DFT results

formula, symmetry, method, result
La3Cr2CmV2O12, "Pmm2, No. 25", r2SCAN+U shifted to the HSE06 gap, calculated E_onset − Eg 0.39 eV; direct-transition absorption onset at α = 10 × 10⁴ cm⁻¹ 2.89 eV; α_dir(589 nm) 0.00 per μm; η_max of an ideal 0.5 μm thick solar cell (direct transitions only) 3.9 %
Ag2PdGeSe4, "I-4, No. 82", r2SCAN+rVV10, DOS at EF 0.74 per eV per atom
Zr6MnIn2, "P-62m, No. 189", r²SCAN, total magnetic moment per atom 0.00 μ_B/atom
Ag(BF4)2, "C2/m, No. 12", r2SCAN+rVV10, occupation n_4d per Ag atom 9.3; Ag 4d-band center vs. VBM (occupied states) -1.92 eV; occupation n_2p per B atom 0.8; B 2p-band center vs. VBM (occupied states) -5.05 eV; occupation n_2p per F atom 5.5; F 2p-band center vs. VBM (occupied states) -2.88 eV
Rb2Cu2ThS4, C2/m, r²SCAN, me* 1.00 m_e
Fr2Rb2OAt2, "I4/mmm, No. 139", r2SCAN+rVV10, EFG Vzz (Fr) -23.2 ×10²¹ V/m²; asymmetry parameter of the electric field gradient at Fr 0.00; EFG Vzz (Rb) -14.4 ×10²¹ V/m²; asymmetry parameter of the electric field gradient at Rb 0.20; magnitude of e²qQ/h at the Rb site 46.5 MHz; highest pure quadrupole resonance frequency of rubidium 23.4 MHz
Zr3Ti2Rh3, Immm, r²SCAN, partial DOS of Zr 4d states at EF per eV and Zr atom 0.74; partial DOS of Ti 3d states at EF per eV and Ti atom 0.89; partial DOS of Rh 4d states at EF per eV and Rh atom 0.50
RbMgPuTe3, P21/m, r2SCAN+rVV10 shifted to the HSE06 gap, refractive index at 589 nm at 36° to the c axis 2.26; refractive index at 589 nm for light polarized at 53° to a 2.51; real part of the refractive index for E ∥ b at 589 nm 2.62